r2SCAN with HSE06 band edges predicts that a Si atom occupying a Ga lattice site in Ga5As3S3 (space group No. 25) (2g (0, 0.35, 0.03)) has a number of unpaired electrons (q = +1) of 0.00, a number of unpaired electrons (q = 0) of 1 and a number of unpaired electrons (q = -1) of 0.00.